According to r2SCAN with HSE06 band edges, Sr vacancy in Sr4CaO5 in I4/m (in the growth that favours it most) has a formation energy for EF in the middle of the band gap of 0.44 eV.
According to HSE06, interstitial Al in 2H-WSe2 in P63/mmc (remark: further charges may be stable) has a (+3/+2) CTL above the VBM of 0.04 eV, a (+3/+2) CTL below the CBM of 1.48 eV, a (+2/+1) CTL above the VBM of 0.35 eV, a (+2/+1) CTL below the CBM of 1.17 eV, a (+1/0) CTL above the VBM of 1.46 eV and a (+1/0) CTL below the CBM of 0.06 eV.